Simulation summary

LDA predicts that a (010)-oriented monoclinic ordered In₀.₅Ga₀.₅Sb surface (space group Cm) (slab thickness = 8.6 Å) (remark: doubtful: it includes the strain energy of another functional's geometry) has a surface energy of 0.51 J/m².
MACE-MPA-0 (machine-learned potential) gives the (100) surface of Pt3Se4Te2 (space group C2/m) (6.7 Å film) a surface energy of 0.50 J/m².
GGA-PBEsol predicts that a (010)-oriented monoclinic Sc₂TiSiO₇ surface (space group Cm) (slab thickness = 8.7 Å) has a surface energy of 1.26 J/m².
r²SCAN gives a (110)-oriented chalcopyrite magnesium silicon arsenide surface (slab thickness = 4.2 Å) (remark: doubtful: it includes the strain energy of another functional's geometry) a surface energy of 0.64 J/m².
GGA-PBEsol gives the (100) surface of RuNi2Al3 (space group Cmmm) (8.1 Å film) a surface energy of 2.13 J/m².
EAM (force field) predicts that a (010)-oriented monoclinic Au₃Ag surface (space group C2/m) (slab thickness = 5.7 Å) has a surface energy of 1.12 J/m².
MACE-MPA-0 (machine-learned potential) predicts that a (100)-oriented orthorhombic WPtNi surface (space group Imm2) (slab thickness = 6.8 Å) has a surface energy of 2.62 J/m².
LDA predicts that a (010)-oriented orthorhombic YNiC₂ surface (space group Amm2) (slab thickness = 9.0 Å) (remark: doubtful: it includes the strain energy of another functional's geometry) has a surface energy of 2.55 J/m².
GGA-PBEsol predicts that the (10-11) surface of SrAl2Si2 (space group P-3m1) (6.5 Å film) has a surface energy of 0.68 J/m².
GGA-PBEsol predicts that the (100) surface of FeB-type HfSi (space group Pnma) (13.8 Å film) (remark: doubtful: it includes the strain energy of another functional's geometry) has a surface energy of 2.66 J/m².
GGA-PBEsol gives the (010) surface of Ga2Al3P3As2 (space group Cm) (7.8 Å film) a surface energy of 0.85 J/m².
GGA-PBE gives the (11-20) surface of Mo3CrN4 (space group P-6m2) (7.0 Å film) (remark: doubtful) a surface energy of 2.21 J/m².